First-principles data

compound  symmetry  case  method  remark  result
tetragonal SnHf<sub>4</sub>GeSi<sub>2</sub>O<sub>16</sub>  P-4m2  -0.75% equibiaxial strain in (001)  PET-OMat-S+D3(BJ) (machine-learned potential)  -  strain energy 1.454 meV/atom; average in-plane stress (σ<sub>xx</sub> + σ<sub>yy</sub>)/2 (tensile > 0) -2.742 GPa
monoclinic BiMn<sub>2</sub>CuSe<sub>4</sub>  Cm  ε_[010] = -1%, uniaxial  PBEsol  -  maximum site-projected spin moment 3.865 μ_B; strain energy 0.336 meV/atom; uniaxial tensile stress (negative in compression) -0.425 GPa
trigonal AlGa<sub>2</sub>BP<sub>4</sub>  P3m1  -  HSE06@PBE  -  theoretical E<sub>g</sub> 1.47 eV
rhombohedral Al<sub>3</sub>Co<sub>2</sub>  R-3m  -  EAM (force field)  doubtful: it relaxed to a cell whose proportions differ from the given one's by over 8%  volume per atom 14.2 Å3/atom
Ba3Ti2SnO9  Cmm2  +2.4% uniaxial strain along [010]  RPBE  -  theoretical direct gap E<sub>g</sub>,dir 2.135 eV
Ca3ZrSn2O9  Cmmm  -  PBE  -  E<sub>form</sub> -2.45 eV per atom
TiTaGe4  F222  +1% biaxial strain in the (100) plane  MACE-MPA-0 (machine-learned potential)  -  volume per atom 16.4 Å3/atom
monoclinic Ge<sub>3</sub>Sc<sub>2</sub>Se<sub>3</sub>Te<sub>3</sub>  C2/m  -  SevenNet-l3i5 (machine-learned potential)  -  E<sub>form</sub> -0.69 eV per atom